DFT results

Formula; Symmetry; System; Method; Result
Pb₄GeSe₂Te₃; R3m; -; r²SCAN; calculated band gap 0.80 eV
RhPdCuAl; F4̄3m; at 6 GPa; PET-MAD-S 1.6 (machine-learned potential); mean atomic volume 12.8 Å^3/atom
Pd₅SbGe; P4/mmm; -; HSE06; calculated band gap 0.00 eV
LaPtGa₃; I4mm; -; N12; electronic density of states near the Fermi level (within about 0.2 eV) 0.464 states/eV per atom